First-principles data

Crystal & Case & Method & Shortest fluorine-iridium distance [angstrom] & Bader charge of the F solute [e] & Extra boundary-normal displacement of the grains compared with the clean boundary (positive = expansion) [angstrom] \\
\hline
F at the Σ9 (221)[1-10] symmetric tilt grain boundary in fcc Ir & substituting for Ir, 2.25 solute atoms per nm² & r²SCAN & 2.00 & -0.66 & -0.08 \\